Simulation summary

Q: What does r2SCAN meta-GGA give for La3Al (space group #59)?
A: The minimum La–La interatomic distance is 3.21 angstrom and the NN La–Al separation is 3.32 angstrom.

Task: estimate the r2SCAN meta-GGA result for ScZnGa (space group #44).
Answer: NN Zn–Ga separation 2.48 angstrom and NN Sc–Zn separation 2.87 angstrom

Task: estimate the r2SCAN meta-GGA result for Ti3Rh2Ir (space group #123).
Answer: NN Ti–Rh separation 2.65 angstrom and NN Ti–Ir separation 2.69 angstrom

Q: What does r²SCAN+U+rVV10 give for TlMgFe2Cl8 (space group #2)?
A: The NN Fe–Cl separation is 2.22 angstrom, the NN Mg–Cl separation is 2.50 angstrom and the NN Tl–Cl separation is 3.53 angstrom.

Task: estimate the r²SCAN+rVV10 result for C6H5BF2O2 (space group #14).
Answer: NN H–O separation 0.97 angstrom, NN C–H separation 1.08 angstrom, NN B–O separation 1.36 angstrom, NN C–F separation 1.36 angstrom and minimum C–C interatomic distance 1.38 angstrom

Q: What does r²SCAN+rVV10 give for PdIn10S10 (space group #55)?
A: The NN In–S separation is 2.41 angstrom and the NN Pd–In separation is 2.57 angstrom.

Task: estimate the r2SCAN meta-GGA result for V2Pt (space group Fmmm).
Answer: minimum Pt–Pt interatomic distance 2.66 angstrom and minimum V–V interatomic distance 2.66 angstrom

Task: estimate the r²SCAN+rVV10 result for NbTe2 (space group #187).
Answer: NN Nb–Te separation 2.80 angstrom

Q: What does r²SCAN+rVV10 give for LiTbTe2 (space group #164)?
A: The NN Li–Te separation is 3.02 angstrom and the NN Tb–Te separation is 3.08 angstrom.

Task: estimate the r2SCAN meta-GGA result for Ba3Cu2Ag4 (space group #12).
Answer: NN Cu–Ag separation 2.63 angstrom and NN Ba–Ag separation 3.44 angstrom

Q: What does r2SCAN meta-GGA give for CsBaCuF6 (space group #12)?
A: The NN Cu–F separation is 1.77 angstrom, the NN Ba–F separation is 2.51 angstrom and the NN Cs–F separation is 2.86 angstrom.

Q: What does r2SCAN meta-GGA give for GaF2 (space group #15)?
A: The NN Ga–F separation is 1.86 angstrom.